Calculated properties

Q: What does r²SCAN give for Ca substituting for La in La2Ru3Fe (R-3m) (1 in 8) (remark: doubtful: it includes the strain energy of another functional's geometry)?
A: The substitution energy is 0.6 eV.

Task: estimate the HSE06+D3(BJ) result for a nanosheet of rhombohedral RhSb3S8 (R-3m, rhombohedral) (N = 2 layers).
Answer: computed band gap 0.0 eV

Q: What does vdW-DF-cx give for an In dopant on a Zn site (In_{Zn}) in rhombohedral ZnCdTe2 (R3m, rhombohedral) (on 1 of 7 sublattice sites) (remark: doubtful)?
A: The net spin moment of the cell is 0.247 μB and the largest spin moment on one atom is 0.058 μB.

Task: estimate the HSE result for hexagonal Nb2V3Rh (P63/mmc, hexagonal).
Answer: density of states within about 0.4 eV of the Fermi level 0.694 states/eV per atom